First-principles data

formula & space group & system & theory & remark & result \\
\hline
clean Ru(0001) & - & octylphosphonic acid adsorbed, simulation cell cross-section 1.57 nm² & transition-state theory on r²SCAN+rVV10 & crowded by its periodic images & Arrhenius activation energy for molecular desorption (250 °C) 2.36 eV; log10(A_des / s⁻¹) for molecular desorption at 250 °C 20.3; log10 of the molecular desorption rate constant in s⁻¹ at 150 °C -7.8; log10 of the molecular desorption rate constant in s⁻¹ at 250 °C -2.4; log10 of the molecular desorption rate constant in s⁻¹ at 350 °C 1.2; log10 of the molecular desorption rate constant in s⁻¹ at 450 °C 3.8 \\
EtOH adsorbed on bare Co(0001) & - & coverage 1.19 per nm², intact & rev-vdW-DF2 & - & minimum O-Co distance between adsorbate O and surface Co 2.14 angstrom \\
beta-Ga2O3 & C2/m & Si on Ga's site, charge +1, at a 4-fold site of Ga, Cs symmetry, local vibrational mode: the highest of 4, mainly a stretch of O-Si & DFT (r2SCAN) & - & mode kinetic energy fraction on O at 1.65 Å from the defect's Si 0.43; fraction of the mode's kinetic energy localized on the defect's Si atom 0.37; mode kinetic energy fraction on O at 1.66 Å from the defect's Si 0.07 \\
aqueous cleavage of the Si-O bond of Si(OH)3-OH by HF with HCl & - & reactants plus 3 explicit H2O, preformed etchant complex conc. 1 M, associative mechanism & r²SCAN-D4/SMD//B3LYP-D4 & this method missed its lab check & Gibbs free energy of TS3 (Si-O bond cleavage) relative to the separated reactants at 25 °C 17.3 kJ/mol; ΔG of the product complex vs. separated reactants (25 °C) -15.4 kJ/mol \\
SiOCH, modeled as methylated amorphous SiO₂ with 2.8 Si-CH₃ and 1.4 OH per nm² & - & 1-octanethiol adsorbed, simulation cell cross-section 2.90 nm² & r²SCAN+rVV10 & one patch of a glass that a learned potential made; the slab may have a lower form & shortest adsorbate–surface S–H distance (S of the adsorbate, H of the surface) 2.23 angstrom; Q_Bader(adsorbate) 0.05 e \\
a-InGaZnO (In:Ga:Zn = 1:1:2) & - & 18 In atoms, undefected host, quenched structure no. 2 & LAK on r²SCAN geometries & such values missed their lab check, which had only other elements; a learned potential made the glass & mean absolute C_Q(¹¹⁵In) (all sites) 219 MHz; ¹¹⁵In QCC C_Q (mean magnitude over the 11 atoms with an oxygen coordination number of 5) 210 MHz; ¹¹⁵In QCC C_Q (mean magnitude over the 7 atoms with an oxygen coordination number of 6) 232 MHz \\
heavily doped β-Ga₂O₃ (C2/m) in which Hf occupies 2.5% of the Ga positions (N_Hf = 9.5×10²⁰ cm⁻³) & - & ordered array of neutral impurities, 6 nearest-neighbor O, pure host's r2SCAN lattice, spin-orbit coupling neglected & LAK on r²SCAN geometries & the same calculation in HSE06 missed its lab check & Fermi energy referenced to the VBM 4.319 eV; increase in the optical absorption threshold energy 1.077 eV; conduction-electron optical mass m_opt 0.434 mₑ; ωp (unscreened) 1.74 eV \\
polar orthorhombic Hf₀.₅Zr₀.₅O₂ (space group 29) with cation-site Sc at 6.25% and compensating O vacancies on 1.56% of the O sublattice & - & stress-free boundary conditions, one quasirandom Hf₁₅Zr₁₅Sc₂O₆₃ simulation cell, whole-cell polarization switching that swaps polar and spacer layers & HSE06 on r²SCAN+rVV10 geometries & another path to the same state is lower & computed energy gap (at the transition state) 5.29 eV \\
an isolated pair of neutral Ga and Lu atoms & - & lowest electronic state found, relative to the separate atoms & scalar-relativistic PBE0 & not checked against measurements & potential energy of interaction with the atoms 1.4 Å apart 29.24 eV; potential energy of interaction with the atoms 1.5 Å apart 19.59 eV; potential energy of interaction with the atoms 1.6 Å apart 13.10 eV; potential energy of interaction with the atoms 1.8 Å apart 5.708 eV; potential energy of interaction with the atoms 2 Å apart 1.833 eV; potential energy of interaction with the atoms 2.2 Å apart -0.259 eV \\
3-layer stack of InSe in AbbA CaaC AbbA stacking & - & site order bottom to top, uppercase = anion, symmetric double-gate doping, Tel = 300 K, fixed ions & rev-vdW-DF2 with spin-orbit coupling & not checked against measurements & fraction of carriers in layer 1 from the bottom at a hole density of 3×10¹³ cm⁻² 0.29; fraction of carriers in layer 2 from the bottom at a hole density of 3×10¹³ cm⁻² 0.42; fraction of carriers in layer 3 from the bottom at a hole density of 3×10¹³ cm⁻² 0.29; fraction of carriers in layer 1 from the bottom at a hole density of 1×10¹³ cm⁻² 0.27; fraction of carriers in layer 2 from the bottom at a hole density of 1×10¹³ cm⁻² 0.46; fraction of carriers in layer 3 from the bottom at a hole density of 1×10¹³ cm⁻² 0.27 \\
Σ65 (740)[001] symmetric tilt grain boundary in fcc Cu & - & - & DFT (r2SCAN) & not checked against measurements & W_sep (work of separation) 2.89 J/m² \\
an O vacancy with 2 N in place of 2 O beside it near the interface of amorphous SiO2 on amorphous InGaZnO4 & - & 1.2 Å into the amorphous InGaZnO4 from interface 2 & hybrid DFT (HSE06) & one site in one model; includes a wider rearrangement of the stack; a lower structure may be missing; not checked against measurements & ΔE_pass vs. gas-phase N₂ and O₂ molecules, negative if exothermic, EF at the mid-gap of a-InGaZnO₄ 7.63 eV \\